crystal, symmetry, system, method, remark, result
SnRuVTi, "F-43m, No. 216", "(110) slab, film 6.7 angstroms in thickness", vdW-DF-cx, -, WF 4.06 eV
ZnCd7SeTe7, "R3m, No. 160", "neutral antisite Te on the Cd sublattice (site 3 of 7), 48-atom supercell, referenced to the pure elements", rev-vdW-DF2, doubtful: it includes the strain energy of another functional's geometry, defect formation energy 2.20 eV
AuNb2, -, "slab model of the (100) surface, approximately 8 Å thick, with W on the outermost Nb sites", DFT-HSE06, -, calculated VBM–CBM gap 0.00 eV
K3TiNb2O9, P-3m1, "neutral O vacancy (next to 1 Nb and 1 Ti), 30-atom cell", DFT-r2SCAN, -, average outward displacement of the defect's nearest neighbors 0.303 Å; displacement d_max of the most displaced host atom 0.314 Å